* trigonal LiThAgAs2 (space group P3m1, #156): HSEsol net magnetic moment 0.00 μB per atom
* orthorhombic NaTa3N5 (space group Cmcm, #63): r2SCAN meta-GGA density 9.98 g/cm³, energy above competing phases 40 meV/atom, cohesive energy 6.58 eV/atom, states at Fermi level 0.25 per eV per atom
* CuPdSe2Cl (space group Pnma): r²SCAN+rVV10 bulk modulus 76 GPa
* monoclinic Cd3V2O8 (space group P21/c, #14), temperature: 300: Boltzmann equation in PET-MAD, on a structure that the potential relaxed and DFT didn't mean lattice thermal conductivity at 300 K by the Boltzmann equation in a learned potential 0.85 W/(m K), lattice thermal conductivity in its best direction at 300 K by the Boltzmann equation in a learned potential 1.01 W/(m K), lattice thermal conductivity in its worst direction at 300 K by the Boltzmann equation in a learned potential 0.76 W/(m K), ratio of the best direction's lattice thermal conductivity to the worst's at 300 K by the Boltzmann equation in a learned potential 1.33, mean lattice thermal conductivity with one isotope of each element at 300 K by the Boltzmann equation in a learned potential 0.85 W/(m K), mean width of the phonons, as a share of their frequency, at 300 K by the Boltzmann equation in a learned potential 7.53 %